Calculated properties

Crystal	System	Method	Remark	Shortest Cl–Si bond length between adsorbate and surface [Å]
Cl/CoSi2(111) (adatom, Si-terminated surface, preadsorbed N at 5.4 nm⁻²)	slab area 1.12 × 10⁻¹⁴ cm² per cell	rev-vdW-DF2	the surface itself rearranges; the layer rearranges into a lower form than its reference; may include a further rebuilding of the surface; the layer is metastable	2.10